Calculated properties

1. the aqueous equilibrium [MoO(OH)2(H2O)3]⁺ ⇌ [MoO(OH)3(H2O)] + H2O + H⁺: PBE0-D3(BJ)/SMD//B3LYP-D4 with 12 explicit outer waters (remark: the same calculation in ωB97M-V/SMD missed its lab check; the method's mean absolute error on like measurements is 2.2 log units) pKa (25 °C) 0.2
2. SO2 on Ru(0001) precovered with 0.25 ML O in hcp sites, (2×2) cell, not dissociated, surface concentration 0.99E14 cm-2: rev-vdW-DF2 shortest S-Ru bond length between adsorbate and surface 2.30 angstrom
3. initially unpassivated, dimerized silicon (100) in the buckled p(2×2) structure, after adsorbing 3.4 bromine atoms per nm², reaction HBr(g) → Br(surface) + 1/2 H2(g), 1.18 nm² supercell: rev-vdW-DF2//r2SCAN+rVV10 (remark: r2SCAN+rVV10 missed its lab check on metals) mean reaction energy between zero coverage and this coverage -1.82 eV
4. gas-phase reaction between OsO4 and SiH4 yielding the addition product OsO2(SiH3O)(OH): ωB97X-D3(BJ) S(products) − S(reactants) at 298 K and 1 bar -110.8 J/(mol K), zero-point vibrational energy contribution to the heat of reaction 16.6 kJ mol⁻¹
5. gaseous Al(hfac)3, hfac: hexafluoroacetylacetonato: PBE0-D3(BJ) dipole moment 0.06 D, energy of the highest-lying occupied molecular orbital -8.38 eV, calculated ε_LUMO − ε_HOMO 4.88 eV, ZPVE 540.5 kJ mol⁻¹, molar entropy under standard conditions of pressure, 298 K 923 J/(mol K), harmonic wavenumber of the strongest infrared band 1246 1/cm
6. Cl atom at a Σ9 [1-10] asymmetric tilt boundary with (111)/(-1-15) boundary planes in fcc Cu, one segregated atom for every 1.00 nm² of boundary: r2SCAN meta-GGA (remark: only its sign was checked against measurements) change in ideal work of separation per segregant atom, Rice-Wang thermodynamic model, segregant remaining at its as-fractured site (negative if embrittling) -2.38 eV, change in work of separation per unit area (solute left in its as-cleaved position) -0.38 J/m2
7. amorphous Si40O40N18C10H14 cell representing SiOCN with 11 at.% H, one H2O molecule, guest in the most stable position of one cell, its centre 2.21 Å from the nearest atom of the empty glass, nearest guest–host pair H–O at 1.85 Å: PBE0-D3(BJ) on r2SCAN+rVV10 geometries (remark: not checked against measurements; the glass is a bond-switching model; for the intact gas, which may also react with the glass) solution energy (relative to the free gas, negative if bound) -0.74 eV
8. Sc-substituted AlN in the layered hexagonal phase, kept flat, with Sc at 12.5% cation-site occupancy, cell and ions relaxed to zero stress, single Al42Sc6N48 SQS cell: r2SCAN+rVV10 (remark: the same calculation in HSE06 missed its lab check) calculated bandgap energy (counting any defect levels) 2.93 eV
9. sinoite (Si2N2O), N antisite on the O site adjacent to an O vacancy defect, charge -1, atom: Si with 4 N at 1.62 to 1.77 Å, 1.6 Å from the defect: HSE06 ΔSCF on r2SCAN geometries (remark: such values missed their lab check; the frozen core may make Si's shifts 10 to 20% too large) Si 2p core-electron binding energy shift (ΔCEBE) relative to the pristine lattice -1.97 eV
10. wurtzite Al0.67Sc0.33N with Ca on 8.33% of the cation sites and O on 8.33% of the anion sites, cell and ions relaxed to zero stress, single Al28Sc16Ca4N44O4 SQS cell: DFT-LDA (remark: the same calculation in r2SCAN+rVV10 missed its lab check) electronic dielectric constant in the basal plane 5.34, electronic contribution-only relative permittivity ε∞,33, 3 ∥ c 5.54
11. wurtzite-structure AlN with 16.7% of its cation sites occupied by Gd, cell and ions relaxed to zero stress, single Al40Gd8N48 SQS cell: r2SCAN+rVV10 (remark: the same calculation in HSE06 missed its lab check; 4f levels left out) calculated bandgap energy (counting any defect levels) 3.71 eV
12. HfC in Fm-3m, no. 225, Cu diffusion by exchange with a vacancy, substitutional on the Hf site, paired with V_Hf: optB86b-vdW on r2SCAN geometries (remark: not checked against measurements; a lower path may be missing; activation energies built on it missed their lab check) migration energy for three-dimensional diffusion 5.01 eV, energy of the highest solute–vacancy exchange transition state above the lowest-energy solute–vacancy pair 4.04 eV
13. bare Cu(111) surface versus the β-Si3N4(0001) surface with 6.0 OH per nm² and 6.0 NH per nm², initial uptake of HfCl4 after the inhibitor bis(dimethylamino)dimethylsilane (100 Pa; a layer with a one-molecule gap in each cell wherever it stays), precursor partial pressure 10 Pa: transition-state theory on optB88-vdW//r2SCAN+rVV10 (no better than guessing on published processes) (remark: r2SCAN+rVV10 missed its lab check on sticking probabilities; first steps on ideal surfaces, not a film's selectivity; the limits are for a further step that takes 1 s or no time; the slab has a lower form; this approach missed its lab check on selectivity; uptake on hydroxylated Si3N4 is rough) lower bound on log₁₀(r_Cu(111)/r_Si3N4) for hydroxylated Si3N4 at 150 °C -8.1, lower bound on log₁₀(r_Cu(111)/r_Si3N4) for hydroxylated Si3N4 at 250 °C -9.6, lower bound on log₁₀(r_Cu(111)/r_Si3N4) for hydroxylated Si3N4 at 350 °C -10.6, upper-bound log₁₀ uptake-rate ratio, Cu(111)/hydroxylated Si3N4, at 150 °C 0.0, upper-bound log₁₀ uptake-rate ratio, Cu(111)/hydroxylated Si3N4, at 250 °C 2.2, upper-bound log₁₀ uptake-rate ratio, Cu(111)/hydroxylated Si3N4, at 350 °C 2.6
14. vanadium on B's site in free-standing monolayer h-BN: dielectric-dependent range-separated hybrid r2SCAN favoured charge state q for EF in the middle of the gap 0.00 e, upper end of the range of stable charges 1 e, stable charge state, min. -1 e
15. reaction in which H2O2 in water oxidizes the silicon–germanium bond of the SiGe model cluster SiH(GeH3)(SiH3)-GeH3, 3 extra explicit H2O, [etchant] = 1 M, multistep oxidation pathway: PBE0-D3(BJ)/SMD//B3LYP-D4 (remark: this method missed its lab check) relative Gibbs energy of the pre-reactive complex (25 °C, separated reactants as zero) 28.6 kJ mol⁻¹, ΔG of the adduct intermediate with respect to the separate reactants at 25 °C 101.9 kJ mol⁻¹, Gibbs energy of the second transition state relative to the separated reactants (Ge-O forms, Si-Ge breaks, O-O breaks and 2 H transfers, 25 °C) 123.6 kJ/mol, Gibbs energy ΔG of the post-reactive complex relative to the reactants at infinite separation (25 °C) -365.3 kJ mol⁻¹
16. PH3 adsorbed on hydroxylated m-ZrO2(-111), 4.5 bridging OH nm⁻², not dissociated, surface concentration 0.75E14 cm-2: RPA+rSE@PBEsol//r2SCAN+rVV10 (remark: not checked against measurements) adsorption energy, negative when adsorption is favourable -0.63 eV
17. solid Al(C9H19N2)2Cl (C9H19N2 has SMILES CCC(=NC(C)C)[N-]C(C)C), molecular crystal, space group C2/c, 2 formula units per primitive cell: rev-vdW-DF2 volumetric mass density 1.149 g/cm³, cell edge length parallel to the unique axis 7.983 angstrom
18. low quartz (SiO2), Ge on the Si site adjacent to P on the Si site, charge 0, spin 1/2, about C1 symmetry, nucleus: Si with 4 O at 1.60 to 1.62 Å, 3.19 Å from the atom with the most spin: HSE06 hybrid DFT (remark: this charge is never the stable one; the isotropic part lacks core polarization) ²⁹Si HFC Axx (principal value of smallest magnitude) -29.8 MHz, ²⁹Si A-tensor principal component of second-largest magnitude -29.8 MHz, largest-magnitude principal value of the ²⁹Si hyperfine tensor -35.1 MHz
19. perovskite SrTiO3 with 2 Gd substituting for Sr and 1 Sr vacancy per 8 formula units, lowest-energy config. found, stress = 0, s.g. Pmm2: DD-PBE0 on r2SCAN+rVV10 geometries (remark: not checked against measurements; 4f levels left out) calculated bandgap energy 3.48 eV
20. substitutional Hf on the Al site at the 180° domain wall lying in the (10-10) plane of wurtzite AlN, IDB* (zigzag) domain wall, total defect charge q = +1, one per 185 Å² of wall area, no bowing or kinks during wall motion: r2SCAN on r2SCAN+rVV10 geometries (remark: not checked against measurements; uncorrected for its images' field, which can attract the wall) energy barrier for the domain wall to step through the defect in the easier direction 5.527 eV, energy barrier for the domain wall to step through the defect in the harder direction 5.543 eV, overall barrier to wall passage through the defect, lower-barrier direction 6.036 eV, overall energy barrier for the domain wall to pass the defect, harder direction 6.036 eV
21. one Mo atom on a free-standing trigonal-prismatic (1H) WS2 monolayer missing two adjacent S atoms from its upper face: r2SCAN+rVV10 (remark: not checked against measurements; assumes that the spin changes freely) through-layer migration barrier for an atom landing on the upper face, relative to its landing site 4.28 eV, activation energy for passing through the sheet from below, starting from the landing site 1.69 eV
22. reaction MoF5* + Si* → MoF4* + SiF* on Si-terminated hexagonal MoSi2(10-11): optB88-vdW//rev-vdW-DF2 (remark: this method puts whole depositions too far uphill; the surface itself rearranges) surface reaction energy ΔE, each adsorbate in its own cell -0.64 eV
23. H2O adsorbed on a clean amorphous HfO2 surface, not dissociated, surface concentration 0.84E14 cm-2: RPBE-D3//r2SCAN+rVV10 (remark: not checked against measurements; one small patch, and a learned potential made the glass; at best metastable, as a reacted form is lower in r2SCAN+rVV10) adsorption energy, negative when adsorption is favourable -1.40 eV
24. gas-phase dissociation LaCl3(SMe2)⁻ → LaCl3⁻ + Me2S: ωB97M-V//ωB97X-D3(BJ) (remark: not checked against measurements) dissociation energy at 0 K 0.44 eV